loss of one O atom from adsorbed COOH to the Ru(101̄5) surface, leaving COH* and O* by r²SCAN+rVV10//rev-vdW-DF2 (remark: the same calculation in rev-vdW-DF2 missed its lab check) => activation barrier from the adsorbed reactant 1.00 eV
amorphous SiO2 with 4.1 OH per nm², reaction O-[C3H9Si]* + TaCl5 → O-TaCl4* + [C3H9Si]Cl at a full inhibitor layer of (dimethylamino)trimethylsilane (bound by SiMe3(NMe2) + H* → SiC3H9* + C2H7N; 2.8 per nm²), less one molecule per cell,, 1.45 nm² cell by r²SCAN+rVV10 (remark: one patch of a glass that a learned potential made; the slab has a lower form) => Bader charge of the reacting O atom at the transition state -1.51 e, Bader charge of the reacting Si atom at the transition state 2.84 e, Bader charge of the reacting Ta atom at the transition state 2.70 e, Bader charge of the reacting Cl atom at the transition state -0.60 e
ZnO, ruthenium replacing zinc, charge +2, atom: O with 1 Ru at 1.89 Å and 3 Zn at 2.05 to 2.11 Å, 1.9 Å from the defect by r²SCAN ΔSCF (remark: such values missed their lab check) => core-level O 1s binding-energy shift (relative to the perfect crystal) 1.56 eV, initial-state part of the O 1s shift (relative to the perfect crystal) 1.98 eV, final-state (screening) part of the O 1s shift (relative to the perfect crystal) -0.42 eV
pristine Si(100) in the p(2×2) asymmetric-dimer structure, band of the Hf-N stretch of N bonded to two C and Hf (mixed with the rock of CH3 bonded to C; skeletal bend at N bonded to two C and Hf; 2 modes per cell) at the reacting site after the step Hf(NEtMe)4 → Hf(NEtMe)3* + NEtMe*, lateral cell size 1.2 nm² by PBEsol (remark: not checked against measurements; the product may have lower forms; rough, from few k-points) => infrared intensity (per cell, summed over both in-plane directions) 74 km/mol
cubic Rh (No. 225), adsorbed atomic O on the (111) surface, unreconstructed, with the A step (close-packed, with a square microfacet), on the vicinal (557) surface with terraces 13.1 Å wide, one O per 8.0 Å of step, with O at the step, in an fcc hollow, bonded to 2 Rh of the terrace and 1 Rh of the step's edge by PBEsol => height above the unrelaxed step edge 1.25 Å, offset from the unrelaxed step edge towards the lower terrace -1.57 Å, shortest O-Rh distance 1.99 Å
gas-phase reaction MoO2Br2 + cyclo[CH2SiH2CH2SiH2] → MoO2(CH2SiH2CH2SiH2Br)Br, second reactant: a molecular model of a carbosilane ring of two Si; surface modeled: a low-k organosilicate by ωB97M-V//ωB97X-D3(BJ) (remark: not checked against measurements; the new group bends back onto the metal, which a surface may not allow) => reaction enthalpy at 298 K -74.0 kJ/mol, Gibbs energy of reaction at 100 °C and 1 bar -11.7 kJ/mol, Gibbs energy of reaction at 200 °C and 1 bar 6.2 kJ/mol, Gibbs energy of reaction at 300 °C and 1 bar 24.1 kJ/mol, Gibbs energy of reaction at 400 °C and 1 bar 42.0 kJ/mol
C-substituted O site in an a-HfO₂ stack with TiN(001) electrodes on both sides and 5.2 more O per square nanometre, in the interfacial atomic layer of the electrode at interface 1, 1 Hf and 1 Ti nearest neighbours, areal density 8.6×10¹³ cm⁻² by r2SCAN (remark: one site in one model; the defect moves or rebonds away from this site; includes a wider rearrangement of the stack; not checked against measurements) => formation energy at the electrode's Fermi level (against graphite and O2 molecules) 5.88 eV
unimolecular decomposition SiI₄⁻ → I⁻ + SiI₃ in vacuum by ωB97M-V//ωB97X-D3(BJ) (remark: not checked against measurements) => dissociation energy at 0 K 1.65 eV
Sc-terminated ScSi(010) slab with Ru substituted at one Sc site 2.6 Å below the surface, axes c < a < b by r²SCAN+rVV10 on rescaled rev-vdW-DF2 geometries (remark: the same calculation in rev-vdW-DF2 missed its lab check on pure metals; reference state: run without spin, though it may be magnetic) => segregation energy (from the like site 4.8 Å deep, negative if this site is favored) 0.21 eV
wet-etch step in which aqueous OH⁻ breaks the Si-O bond of SiH(OH)₂-OSiH₃ (a cluster representing HSQ), with 3 extra explicit water molecules and 1 M etchant, via an associative route by B3LYP-D4/C-PCM (remark: this method missed its lab check) => Gibbs energy rise at 25 °C (between the two points that set ωB97M-V's barrier) 59.7 kJ/mol
MoCl₂(ads) on Cl-precovered Mo(110) with an Cl areal density of 7.1 × 10^14 cm⁻², simulation cell of 1.12 nm² in the surface plane by optB88-vdW//rev-vdW-DF2 (remark: the same calculation in rev-vdW-DF2 missed its lab check on clean surfaces; the layer rearranges into a higher form than its reference, and a lower one may exist) => formation energy (against Mo(s), HCl(g) and H2(g)) -1.15 eV, change in adsorption energy from the clean surface (positive if weaker) 1.95 eV
charge-compensated Zn-doped tetragonal ZrO₂ (P42/nmc) with Zn on 9.38% of cation sites and vacancies on 4.69% of O sites, σ = 0, single SQS configuration, Zr₂₉Zn₃O₆₁ by PBEsol (remark: the same calculation in r2SCAN+rVV10 missed its lab check; the tetragonal cell is distorted, and is tetragonal only on average) => energy relative to the polar Pca21 phase -50.3 meV per formula unit
amorphous In-Ga-Zn-O (In:Ga:Zn = 2:1:1), O atom (bonded to 3 In and 1 Zn; 3.63 Å from the defect) at an O vacancy (charge 0; the missing O was bonded to 1 In, 1 Ga and 1 Zn; nearest metals Ga at 1.4 Å, In at 1.8 Å, Zn at 2.0 Å, In at 3.6 Å and In at 3.8 Å) by LAK on r²SCAN geometries (remark: such values missed their lab check; a learned potential made the glass) => quadrupole coupling C_Q of ¹⁷O 3.01 MHz
Sc-substituted wurtzite GaN (8.33% cation-site substitution), zero stress, single Ga₄₄Sc₄N₄₈ SQS, homogeneous polarization switching via the nonpolar h-BN-like phase by r²SCAN+rVV10 => spontaneous polarization (half the charge switched along c) 130.4 μC/cm², mean travel of the anions relative to the cations 1.262 Å, effective charge of an anion over its travel -2.98 e
gaseous EtSH, name: ethanethiol by PBE0-D3(BJ)//ωB97X-D3(BJ) (remark: not checked against measurements; the ion is at best metastable) => adiabatic electron affinity (the anion is in loosely held pieces) -0.67 eV, anion vertical detachment energy (the anion is in loosely held pieces) 2.37 eV
polar orthorhombic (Pca21) HfO2 with Ba on 6.25% of the cation sites and compensating vacancies on 3.12% of the O sites, stress-free, one quasi-random Hf30Ba2O62 cell by HSE06 => mean static permittivity (at fixed strain) 22.0, static permittivity along the long axis a (at fixed strain) 20.6, static permittivity along b (at fixed strain) 21.9, static permittivity along the polar axis c (at fixed strain) 23.7
SiCl4 adsorbed on amorphous HfO2 with 6.7 F per nm², coverage 0.84 per nm², intact by rev-vdW-DF2//r²SCAN+rVV10 (remark: not checked against measurements; one small patch, and a learned potential made the glass; the surface is metastable, as it has a lower form; at best metastable, as a reacted form is lower in r2SCAN+rVV10) => adsorption energy (negative if bound) -0.60 eV
GeSi3 (P-4m2), Cu on Ge's site, an ordered alloy by r²SCAN with HSE06 band edges (remark: less sure for a partly filled d or f shell; a charge may not be stable; this method missed its lab check) => transition level above valence band (-1/-2) 0.90 eV, transition level below conduction band (-1/-2) 0.02 eV
gas-phase ion-pair formation e⁻ + FeCpH(CO)2 → FeH(CO)2⁺ + Cp⁻ + e⁻ by PBE0-D3(BJ)//ωB97X-D3(BJ) (remark: not checked against measurements; a ground state's spin is unsure; a structure keeps a stray imaginary mode) => thermochemical threshold energy at 0 K 9.64 eV
an O vacancy in amorphous In-Ga-Zn oxide (In:Ga:Zn = 2:3:1), 174-atom sample no. 4 by HSE06 (remark: a learned potential made the glass; not checked against measurements; corrected for the glass's own relaxation) => long-range migration barrier from the deepest site (charge +2) 1.25 eV
the gas-phase ion-pair formation e⁻ + CaBr → Ca⁺ + Br⁻ + e⁻ by PBE0-D3(BJ)//ωB97X-D3(BJ) (remark: not checked against measurements) => thermochemical threshold energy at 0 K 6.45 eV
cubic BN (No. 216), under (111)[1̄1̄2] shear, all other stress components relaxed by r2SCAN (remark: on a k-mesh that may miss the band edges) => computed band gap (at 0% shear strain) 4.98 eV, computed band gap (at 1.4% shear strain) 4.87 eV, computed band gap (at 3.5% shear strain) 4.69 eV, computed band gap (at 7% shear strain) 4.39 eV, computed band gap (at 10.5% shear strain) 4.07 eV, computed band gap (at 14% shear strain) 3.73 eV
gaseous HfMeF2⁻, anion of: difluoro(methyl)hafnium by ωB97M-V//ωB97X-D3(BJ) => ground-state spin multiplicity 1
Al₂O₃, recoiling O atom, corundum-type, single 22.6 eV recoil event in a cell of 190 atoms at 0 K, primary knock-on atom bonded to 4 Al, launched ~3° off [1̄010] and 48° off the vector to a bonded neighbour, aimed to miss the O atom 2.5 Å ahead by 0.1 Å by HSE06 on r²SCAN geometries (remark: not checked against measurements) => energy stored in the relaxed damage 11.04 eV
Ce-doped tetragonal Hf₀.₅Zr₀.₅O₂ (P42/nmc) with 6.25% of the cation sites substituted, epitaxially strained to the (111) plane of the polar phase at +2% biaxial strain, in its own lowest-energy orientation, single Hf₁₅Zr₁₅Ce₂O₆₄ SQS by r²SCAN+rVV10 (remark: not checked against measurements; the tetragonal cell is distorted, and is tetragonal only on average) => mean optical permittivity 5.01
low-density a-InGaZnO₄ model with ρ = 5.24 g·cm⁻³, O atom (bonded to 2 In and 1 Zn; 2.87 Å from the defect) at an O vacancy holding two H (charge +2; as one H on metal and a hydroxyl; the missing O was bonded to 2 Ga and 1 Zn; nearest metals Ga at 1.8 Å, Zn at 2.0 Å, Ga at 2.7 Å, Zn at 3.1 Å and Zn at 3.6 Å) by r2SCAN (remark: such values missed their lab check; a learned potential made the glass) => quadrupole coupling C_Q of ¹⁷O -3.97 MHz, field-gradient asymmetry η 0.37
AlN(101̄0) passivated with one NH₂ group per top-layer Al and one H atom per top-layer N, reaction N-AlMeCl* + NH2 → N-AlCl(CH2)* + NH3 (hydrogen abstraction by a radical; following N-H* + AlMe2Cl → N-AlMeCl* + CH4; the grafted Al is bonded to one N and one NH2 of the surface), periodic cell with a 0.93 nm² cross section by RPBE//r²SCAN+rVV10 (remark: not checked against measurements) => reaction energy (from the separated reactants to the separated products) -0.50 eV, reaction energy (from the separated reactants to the adsorbed products, before desorption) -0.52 eV, desorption energy of the gaseous product 0.02 eV
gas-phase reaction MoH2Cp2 + SiH3OSiOSiH3 → MoH(SiH(OSiH3)2)Cp2, second reactant: a molecular model of a twofold Si, which is a silylene; surface modeled: silica by ωB97M-V//ωB97X-D3(BJ) (remark: not checked against measurements) => activation enthalpy at 298 K (from separated reactants, singlet path) 9.3 kJ/mol
a-MoO₃ surface (4.1 OH nm⁻²) representing the native oxide of molybdenum, reaction Ru(dmpd)2 → Ru(dmpd)* + dmpd* (Ru(dmpd)2 = bis(2,4-dimethylpentadienyl)ruthenium), in-plane cell area 1.46 nm², pressure of the gas 10 Pa by transition-state theory on optB88-vdW//r²SCAN+rVV10 (remark: r2SCAN+rVV10 missed its lab check on sticking probabilities; a structure isn't fully relaxed; from a constrained structure, not a true saddle; includes a surface proton's move; its electronic state is in doubt; one patch of a glass that a learned potential made; with estimated vibrations) => log10 of the rate constant of the reaction from the adsorbed state in s⁻¹ (250 °C) -10.8
interstitial C at the asymmetric 35.4° grain boundary (1 -4 1)/(-11 -4 5) (Σ27) in fcc Cu, site ranked 47 of 65 from the most stable by a learned potential, 1.23 solute atoms per nm² by RPBE (remark: not checked against measurements) => segregation energy from its most stable site in bulk Cu (negative if bound) -0.13 eV
cubic Al (No. 225), under uniaxial tension along [210], all other stress components relaxed by PBEsol (remark: the same calculation in r2SCAN missed its lab check) => ideal tensile strength (first peak of the true stress) 5.54 GPa
reactant-side complex (gas-phase ligand exchange, ZnCl₂ + Al(C₂H₅)₃ → Zn(C₂H₅)Cl + Al(C₂H₅)₂Cl), spin-zero state by PBE0-D3(BJ)//ωB97X-D3(BJ) (remark: not checked against measurements) => enthalpy at 298 K relative to the separated reactants -67.5 kJ/mol